Q: What does WC give for WMo2Co2 in I4mm?
A: The average DOS within approximately ±0.2 eV of the Fermi level is 1.014 states/eV per atom, the spin polarisation of the electronic states near the Fermi level is -58.71 % and the largest local magnetic moment (spin contribution) is 0.989 Bohr magnetons.

Task: estimate the DFT (PBEsol) result for RhSn2 intermetallic in #225.
Answer: E_form -0.4 eV/atom

Task: estimate the MS-B86bl result for thallium lithium manganese hydride (Tl2LiMnH6) in #164 (same cell size and shape as Cs2LiMnH6).
Answer: average DOS within approximately ±0.2 eV of the Fermi level 0.165 states/eV per atom, spin polarisation of the electronic states near the Fermi level -84.55 % and largest local magnetic moment (spin contribution) 2.108 Bohr magnetons

Q: What does rSCAN give for sodium lithium zinc sulfide (NaLiZnS2) in #156 (under biaxial strain of -0.75% in the (0001) plane)?
A: The harmonic mean of the directional hole effective masses is 0.791 m₀, the strain energy is 0.851 meV atom⁻¹ and the average of the two in-plane principal stresses (tension taken as positive) is -0.929 GPa.

Task: estimate the r2SCAN meta-GGA result for cubic perovskite KNbO3 (+1% strain applied along the [001] axis).
Answer: theoretical Eg (direct) 2.597 eV

Task: estimate the HSE06 hybrid DFT result for zinc-blende BeS in #216.
Answer: electron effective mass m* 0.35 m₀

Task: estimate the PBEsol+DMFT result for GeLa2N2Rh2Si in #74 (at 7.5 GPa).
Answer: theoretical energy gap 0.0 eV

Task: estimate the DFT (PBEsol) result for FeCo2Ga3 intermetallic in #123 (under biaxial strain of +2% in the (001) plane) (remark: doubtful).
Answer: strain energy 7.961 meV atom⁻¹

Task: estimate the GFN1-xTB (tight binding) result for Pt2Se7TeZr2 in #156 (remark: doubtful: it relaxed to a cell whose proportions differ from the given one's by over 8%).
Answer: average volume per atom 22 Å^3/atom

Task: estimate the DFT (PBEsol) result for indium bismuth antimonide (In2BiSb) in #11 (under biaxial strain of +1.5% in the (100) plane).
Answer: largest Sb–ligand distance in the first coordination shell 3.047 Å and strain perpendicular to the (100) plane -2.603 %

Q: What does DFT (PBEsol) give for Pb2S2Se2SnZn in #6?
A: The mean Zn-site bond distance (CN = 6) is 2.813 Å.

Task: estimate the HSE06 hybrid DFT result for Ca3O14Sc3Sn2Ta in #150 (at 6 GPa).
Answer: unit-cell parameter a 8.225 Å, c-axis lattice parameter 5.245 Å, density 4.849 g/cm^3, mean nearest-neighbour distance 2.000 Å, shortest O–X distance (X in the first shell) 1.915 Å and largest O–ligand distance in the first coordination shell 2.020 Å

Q: What does HSE06 hybrid DFT give for lead tin cadmium telluride (Pb3Sn2CdTe6) in #12 (at 0.5 GPa)?
A: The theoretical Eg (direct) is 0.895 eV.

Q: What does r2SCAN meta-GGA give for GeNi6Si in #123 (-2% strain applied along the [100] axis)?
A: The average volume per atom is 11 Å^3/atom.

Q: What does DFT (PBEsol) give for Ge2MoSi6W3 in #6?
A: The average DOS within approximately ±0.4 eV of the Fermi level is 0.159 states/eV per atom.

Task: estimate the DFT (PBEsol) result for Y2Pt2O5 in P42/m.
Answer: elastic stiffness constant C33 318.5 GPa, elastic stiffness constant C44 39.28 GPa, νH 0.357, longitudinal wave velocity of the polycrystalline aggregate 4.893 km/s, transverse acoustic velocity vT in polycrystalline form 2.305 km/s and Debye temperature ΘD from the average sound velocity 333.9 K

Task: estimate the r2SCAN meta-GGA result for TaIr intermetallic in #62.
Answer: E_form -0.6 eV/atom

Task: estimate the PET-OMat-S (machine-learned potential) result for NiAuPd3In intermetallic in #187.
Answer: arithmetic mean of the Voigt and Reuss shear moduli 29.54 GPa, VRH Young's modulus 82.90 GPa, elastic stiffness constant C11 215.2 GPa, elastic stiffness constant C12 142.0 GPa, elastic stiffness constant C13 73.23 GPa and elastic stiffness constant C33 276.6 GPa

Q: What does vdW-DF2 give for lithium chromium oxide (Li3CrO8) in #121 (remark: doubtful)?
A: The harmonic mean of the directional hole effective masses is 2.831 m₀.

Task: estimate the DFT (PBEsol) result for rubidium niobium sulfide (RbNbS3) in #38.
Answer: density 3.868 g/cm^3, mean nearest-neighbour distance 2.495 Å, unit-cell parameter a 4.662 Å, unit cell dimension b 6.962 Å, c-axis lattice parameter 7.263 Å and mean Rb-site bond distance (CN = 11) 3.433 Å

Q: What does DFT (PBEsol) give for Cu2Se3Si in #8 (Cm ordered phase, 56% dissimilar pairs)?
A: The total-energy difference E − E(ordered Imm2) is 0.000 meV atom⁻¹.

Task: estimate the HSE06 hybrid DFT result for C2InSnV4 in #187.
Answer: average volume per atom 13 Å^3/atom

Task: estimate the WC result for VCo7 intermetallic in #187 (remark: doubtful).
Answer: average DOS within approximately ±0.2 eV of the Fermi level 0.980 states/eV per atom, spin polarisation of the electronic states near the Fermi level -49.86 % and largest local magnetic moment (spin contribution) 1.556 Bohr magnetons

Q: What does HSE06 hybrid DFT give for Ta4Nb5 intermetallic in #164?
A: The average DOS within approximately ±0.2 eV of the Fermi level is 1.094 states/eV per atom.